First-principles data

When Rb2Na2MgZn3As4 in Fmm2 is calculated with PBE0-1/3 (remark: doubtful: it includes the strain energy of another functional's geometry), the energy of mixing from RbNaMg2As2 and RbNaZn2As2 in the P4mm structure is -2.569 meV/atom.